formula  symmetry  functional  remark  result
Br6 K2 Rb1 Sc1  R3  PBEsol  -  arithmetic mean of the Voigt and Reuss shear moduli 4.77 GPa; VRH Young's modulus 12.86 GPa; c11 22.85 GPa; c12 14.13 GPa; c13 10.90 GPa
C1 Hf1 Se1 Zr1  R3m  SevenNet-0 (machine-learned potential)  -  arithmetic mean of the Voigt and Reuss shear moduli 65.24 GPa; VRH Young's modulus 169.3 GPa; c11 220.7 GPa; c12 76.17 GPa; c13 92.94 GPa; c33 309.9 GPa
CsRbTe  P4/nmm  PBEsol+D3(BJ)-ATM  -  arithmetic mean of the Voigt and Reuss shear moduli 4.57 GPa; VRH Young's modulus 12.36 GPa; c11 19.92 GPa; c12 11.28 GPa; c13 10.58 GPa
ordered AlAs0.8Sb0.2  I-4m2  PET-OMAD-S (machine-learned potential)  -  arithmetic mean of the Voigt and Reuss shear moduli 33.91 GPa; VRH Young's modulus 86.14 GPa; c11 112.8 GPa; c12 26.74 GPa; c13 47.41 GPa; c33 93.22 GPa
C4 Hf1 Si2 Ti1  P3m1  PET-MAD-S 1.6+D3(BJ) (machine-learned potential)  doubtful: the cell is unstable against strain in DFT  arithmetic mean of the Voigt and Reuss shear moduli 71.31 GPa; VRH Young's modulus 188.4 GPa; c11 322.8 GPa; c12 101.5 GPa; c13 92.13 GPa; c33 361.9 GPa
Al2 As3 Ga1  C2221  PET-OMat-S (machine-learned potential)  -  arithmetic mean of the Voigt and Reuss shear moduli 39.93 GPa; VRH Young's modulus 99.21 GPa; Poisson's ratio (Hill) 0.242; hardness (Vickers, empirical estimate) 6.029 GPa; longitudinal acoustic velocity (polycrystalline average) 5.364 km/s; vt (polycrystal) 3.128 km/s
Lu1 Ni4 Sn1  Cmmm  PET-OMat-S (machine-learned potential)  -  arithmetic mean of the Voigt and Reuss shear moduli 63.11 GPa; VRH Young's modulus 164.2 GPa; Poisson's ratio (Hill) 0.301; longitudinal acoustic velocity (polycrystalline average) 4.756 km/s; vt (polycrystal) 2.537 km/s; Debye temperature from elastic wave velocities 342.8 K
Sc2 Te1  P-3m1  MACE-MPA-0 (machine-learned potential)  -  arithmetic mean of the Voigt and Reuss shear moduli 29.09 GPa; VRH Young's modulus 73.02 GPa; c11 82.46 GPa; c12 17.04 GPa; c13 39.20 GPa; c33 103.7 GPa
Ba1 Cu2 P2  I4/mmm  MACE-MPA-0 (machine-learned potential)  -  arithmetic mean of the Voigt and Reuss shear moduli 27.81 GPa; VRH Young's modulus 71.86 GPa; c11 134.5 GPa; c12 8.21 GPa; c13 44.94 GPa; c33 64.76 GPa
Al2 C2 Ta3 Zr1  P3m1  PET-OMAD-S (machine-learned potential)  -  arithmetic mean of the Voigt and Reuss shear moduli 110.4 GPa; VRH Young's modulus 270.9 GPa; c11 294.4 GPa; c12 84.25 GPa; c13 107.6 GPa; c33 300.1 GPa
Ba2 Cu1 Li1 O4  P4/mmm  optB88-vdW  -  arithmetic mean of the Voigt and Reuss shear moduli 39.10 GPa; VRH Young's modulus 102.1 GPa; c11 176.3 GPa; c12 32.00 GPa; c13 50.29 GPa; c33 172.5 GPa
MgZn5S4Se2  P3m1  PET-OMat-S (machine-learned potential)  -  arithmetic mean of the Voigt and Reuss shear moduli 27.75 GPa; VRH Young's modulus 72.31 GPa; c11 101.8 GPa; c12 45.85 GPa; c13 34.58 GPa; c33 116.9 GPa